Simulation summary

With DFT-PBEsol, we obtain for AgCu<sub>2</sub>Ni in I-4m2 a density of electronic states g(E) within roughly 0.2 eV on either side of the Fermi level of 0.473 states/eV per atom and a mean magnitude of the group velocity on the Fermi surface of 5.808 10⁵ m/s.